[RPBE on rescaled r2SCAN geometries] Al₃Zr (zirconium trialuminide) in I4/mmm, freestanding (110) thin film (t = 0.71 nm), D023 structure, 5 atomic layers, both faces Al-terminated, 300 K, current along [1-10] (remark: not checked against measurements): ballistic conductance per unit width at E − E_F = -0.2 eV = 5.11 G₀/nm, ballistic conductance per unit width at E − E_F = -0.1 eV = 4.86 G₀/nm, ballistic conductance per unit width at E − E_F = +0.1 eV = 3.28 G₀/nm, ballistic conductance per unit width at E − E_F = +0.2 eV = 2.45 G₀/nm
[PBEsol on rescaled r2SCAN geometries] NiSi (nickel monosilicide) in Pnma, freestanding (001) thin film (t = 1.11 nm), 16 atomic layers, both faces Si-terminated and cut 0.59 Å above the next Ni layer, with 5.9 N atoms/nm² adsorbed in an ordered layer on the top face, 300 K, current along [010] (remark: not checked against measurements): ballistic conductance normalised to width = 8.75 G₀/nm, Sharvin conductance per unit cross section G_Sh/A = 0.610 ×10¹⁵ S/m², ballistic conductance per unit area relative to bulk = 1.06, (σ/τ)/(σ/τ)_bulk at equal constant τ = 0.750, ballistic conductance normalized to the clean-film value in the same crystallographic direction = 1.15